First-principles data

Within rev-vdW-DF2, the band of the symmetric Ru-C stretch of CH2 bonded to C and three Ru (mixed with the skeletal bend at Ru bonded to C and 9 Ru; one mode per cell) at the reacting site after the step ZnEt2 → ZnEt* + Et* on pristine Ru(0001) slab (1.0 nm² cell) (remark: not checked against measurements; the product may have lower forms) is found to have an IR intensity per cell from the dynamic dipole normal to the surface of 0.1 km/mol.
Within RPBE//rev-vdW-DF2, N₂H₄ adsorbed on the (111) face of rhodium after preadsorption of 1.9 C5H4CH3 groups per nm² (1.57 nm² cell) (remark: the same calculation in rev-vdW-DF2 missed its lab check on clean surfaces) is found to have a binding energy to the surface (negative if bound) of -0.27 eV.